[PBEsol on HSE06 geometries] alpha-Al2O3, Ir incorporated on the Al sublattice (IrAl), charge +3, spin 3/2, about C3 symmetry, nucleus: Ir with 6 O at 1.87 to 1.94 Å, part of the defect and with the most spin (remark: transition-metal guests' couplings missed their lab check; the orbital term is left out, and may be large; the isotropic part lacks core polarization): axial ¹⁹³Ir hyperfine coupling b (A∥ = a + 2b) = 0.27 MHz
[PBEsol on HSE06 geometries] ZnGaInO4 (P2/m, #10), Ir incorporated on the Ga sublattice (IrGa), Ga and Zn ordered in rows, charge 0, spin 1, about Cs symmetry, nucleus: Ir with 5 O at 2.02 to 2.10 Å, part of the defect and with the most spin (remark: transition-metal guests' couplings missed their lab check; the orbital term is left out, and may be large; the isotropic part lacks core polarization): axial ¹⁹³Ir hyperfine coupling b (A∥ = a + 2b) = -20.8 MHz